Calculated properties

Formula; Symmetry; Method; Volume [Å^3/atom]
NiInAsO6; P42nm; r²SCAN+rVV10; 10.1